| crystal | space group | case | functional | remark | result |
|---|---|---|---|---|---|
| rhombohedral Zr₂Nb₂MoC₅ | R-3m, #166 | +3% biaxial strain in the (11-20) plane, other dimensions held | PBE | - | mean distance to the nearest neighbour 2.291 Å; shortest distance from C to its first shell of neighbours 2.254 Å; longest distance from C to its first shell of neighbours 2.414 Å |
| tetragonal In₂Ga₃Sb₅ | I-4m2, #119 | +2.4% biaxial strain in the (001) plane | PBEsol | - | volume 31.5 Å³ per atom |
| CO2 | P3221 | - | SevenNet-l3i5 (machine-learned potential) | - | energy relative to the P6422 structure -119.6 meV/atom |
| Fe₂OTe | - | sheet | revPBE | doubtful: the cells may differ in a second way, such as a distortion that only some of them made, so their differences needn't come from the stated change | density of states within about 0.2 eV of the Fermi level 0.549 states/eV per atom; spin polarisation near the Fermi level -31.45 %; largest spin moment on one atom 2.715 μB |
| orthorhombic In₃GaAs₄ | Pmm2, #25 | - | MACE-MPA-0 (machine-learned potential) | - | shear modulus (Hill average) 22.42 GPa; Young's modulus (Hill average) 59.05 GPa; Poisson's ratio (Hill average) 0.317; Vickers hardness (empirical estimate) 3.385 GPa; longitudinal speed of sound in a polycrystal 3.992 km/s; transverse speed of sound in a polycrystal 2.067 km/s |
| MoSSe | P63mc | +0.75% biaxial strain in the (0001) plane | GFN1-xTB (tight binding) | doubtful: it relaxed to a cell whose proportions differ from the given one's by over 8% | energy relative to the unstrained cell 1.132 meV/atom; mean in-plane stress, positive in tension 1.244 GPa |
| rhombohedral ZnTiCO | R3m, #160 | - | PBE | - | volume 12.9 Å³ per atom |
| orthorhombic PZT 50/50 (Pb₂ZrTiO₆) | Pmm2, #25 | - | r2SCAN | - | volume 13.8 Å³ per atom |